First-principles data

crystal	symmetry	case	theory	remark	surface formation energy [J m⁻²]
tetragonal Cs2PdI6(100) slab	I4/mmm, no. 139	film thickness 17.7 Å	LDA	doubtful: it includes the strain energy of another functional's geometry	0.18
fluorite-type CoSi2(111) slab	Fm-3m, no. 225	film thickness 18.4 Å	WC	doubtful: it includes the strain energy of another functional's geometry	1.68
orthorhombic PdNiGe2(010) slab	Pmc2_1, no. 26	film thickness 18.0 Å	MACE-MPA-0 (machine-learned potential)	-	1.31
B2 TiRu(110) slab	-	film thickness 12.9 Å	GGA-PBE	doubtful: it includes the strain energy of another functional's geometry	2.56
orthorhombic HfSnO4(100) slab	Cmmm, no. 65	film thickness 10.1 Å	SevenNet-l3i5 (machine-learned potential)	-	0.94
theta-Al2Cu(101) slab	-	film thickness 9.4 Å	EAM (force field)	-	1.22
CrB-type NiB(100) slab	-	film thickness 8.7 Å	GGA-PBE	doubtful: it includes the strain energy of another functional's geometry	2.25
trigonal SrZn2Sb2(11-20) slab	P-3m1, no. 164	film thickness 6.7 Å	MACE-MPA-0 (machine-learned potential)	-	0.47